Computed values

We ran DD-RSH-CAM with spin-orbit coupling on Ba3GeS5 (Pnma) (on the r2SCAN+rVV10 structure) and found that its calculated VBM–CBM gap is 3.87 eV. Experimentally, it has a band gap of 3.0 eV (orthorhombic, single crystal).